DFT results

r2SCAN+rVV10 gives a surface O atom (bonded to 3 Al, and to Hf of the adsorbate; 1.8 Å below the adsorbate-free surface's top heavy atom) beside intact adsorbed HfCl4 on amorphous Al2O3 with 7.2 OH per nm² (coverage 0.90 per nm²) (remark: one small patch, and a learned potential made the glass; the surface is metastable, as it has a lower form; a bond of the surface opens) a d_min(O–Al) of 1.85 angstrom, a distance from O to its farthest bonded Al neighbor of 1.97 angstrom and a distance from surface O to the bonded Hf atom of the adsorbate of 2.31 angstrom.